BiSeI [Pnma, No. 62], (010) slab, 8.5 Å film
functional: PBEsol
surface energy: 0.31 J/m2

NbS2H, P substituting for S in a sheet, 1 in 18
functional: PET-OMat-S (machine-learned potential)
substitution energy: 1.81 eV

HfPd4In3 [I4/mmm, No. 139]
functional: r²SCAN+SOC
remark: doubtful: the k-mesh, or the interpolation on it, may be too coarse
density of states within about 0.4 eV of the Fermi level: 0.308 states/eV per atom

InGaS2 [P21/m, No. 11], (010) slab, 7.3 Å film
functional: r²SCAN+rVV10
electron affinity: 3.49 eV

Y3In3Se5S [Cm, No. 8]
functional: PBEsol
remark: doubtful
mean electronic relative permittivity: 10.59
long-wavelength refractive index (mean over directions): 3.254

ZrAgZn2 [P4/mmm, No. 123], copper incorporated on the zinc sublattice (Cu_{Zn}), 1 in 16
functional: PBEsol
density of states within about 0.4 eV of the Fermi level: 0.565 states/eV per atom

Zn2GeSi2O8 [C2/m, No. 12]
functional: HSE06
lattice constant a: 12.19 Å
lattice constant b: 2.815 Å
lattice constant c: 9.283 Å

NiCu2Si [I-4m2, No. 119]
functional: MACE-MPA-0 (machine-learned potential)
volume: 11.4 Å³/atom

Na2ThAs2 [P-3m1, No. 164], neutral thorium vacancy defect (Vac_{Th}), 45-atom cell
functional: LDA
net spin moment of the cell: 0.000 μB
largest spin moment on one atom: 0.000 μB

MgTaGe, (001) film, about 14 Å thick (on the ordered crystal's own axes)
functional: HSE06
theoretical band gap: 0.00 eV

MgBe2P2 [P-3m1], (11-20) surface, 7.3 Å film
functional: PBEsol
surface energy: 0.99 J/m2

HfPt3Pd4 [C2/m]
functional: HSE06
density of states within about 0.4 eV of the Fermi level: 0.532 states/eV per atom

BaTa2O6 [C2/m, No. 12]
functional: HSE06
theoretical smallest direct gap: 5.752 eV
measured: BaTa2O6 (tetragonal, P4/mbm): band gap 3.8 eV

TiFeP [P-62m, No. 189]
functional: rSCAN
density of states within about 0.4 eV of the Fermi level: 0.670 states/eV per atom

BeZn3SeTe3 [Cm, No. 8]
functional: HSE06
electron effective mass: 0.19 m_e

Y4C5 [Pbam], Zr substituting for Y (5-fold site), 1 in 16
functional: r2SCAN
remark: doubtful: the cells may differ in a second way, such as a distortion that only some of them made, so their differences needn't come from the stated change
mean distance from the doped site to its 5 nearest neighbours: 2.372 Å

MoP2 [Cmc21, No. 36], zirconium incorporated on the molybdenum sublattice (Zr_{Mo}), 1 in 12
functional: r2SCAN
substitution energy: -0.50 eV

Cs2PtF6 [P-3m1], (11-20) surface, 9.3 Å film
functional: LDA
surface energy: 0.48 J/m2

CuGaSTe [Cc], (010) surface, 12.0 Å film
functional: PBEsol
surface energy: 0.41 J/m2

CsPdBr3 [C2/m]
functional: HSE06
formation energy: -1.17 eV/atom

HCrO2 [Cc, No. 9]
functional: PBEsol+SOC
largest spin moment on one atom: 2.702 μB
largest orbital moment on one atom, in size: 0.031 μB

Zr4N3 [R3m, No. 160], neutral nitrogen vacancy defect (Vac_{N}) (site 3 of 3), 28-atom cell, Zr-rich
functional: PBEsol
formation energy: -0.46 eV

Al2SiS [I-42d], (110) surface, 7.8 Å film
functional: r2SCAN
ionization potential: 5.23 eV

MgTi5Ni6 [C2/m, No. 12], neutral magnesium-on-titanium antisite (Mg_{Ti}) (site 3 of 3), 24-atom cell
functional: r2SCAN
remark: doubtful: the result may have an error that comes from the set-up or the analysis
mean outward shift of the defect site's first shell of neighbours: 0.073 Å

BaMgZn2Ga2 [P-3m1, No. 164]
functional: PBEsol
volume: 21.5 Å³/atom

Zr4RhGe [I422, No. 97], niobium incorporated on the zirconium sublattice (Nb_{Zr}), 1 in 16
functional: r2SCAN
density of states within about 0.4 eV of the Fermi level: 0.931 states/eV per atom

HfTi4C2N3 [C2/m], (001) surface, 14.5 Å film
functional: HSE06
theoretical band gap: 0.00 eV

ScCu5 [F-43m, No. 216], neutral scandium vacancy defect (Vac_{Sc}), 48-atom cell, Cu-rich
functional: rev-vdW-DF2
remark: doubtful: it includes the strain energy of another functional's geometry
formation energy: 2.27 eV

Mo3NiB3 [Cmcm, No. 63], tantalum incorporated on the molybdenum sublattice (Ta_{Mo}) (15-fold site), 1 in 18
functional: vdW-DF2
remark: doubtful: it includes the strain energy of another functional's geometry
substitution energy: -0.67 eV

Pd2AgSe4 [Fd-3m], neutral Ag-on-Se antisite, 56-atom cell, from the pure elements
functional: MACE-MPA-0 (machine-learned potential)
formation energy: 0.96 eV

SnPtS2Se2 [Cm, No. 8], nanosheet, 1 layer
functional: rVV10
remark: doubtful
ionization potential: 5.56 eV

ThTlAuS3 [Cmcm]
functional: HSE06
median energy of the optical transitions: 5.407 eV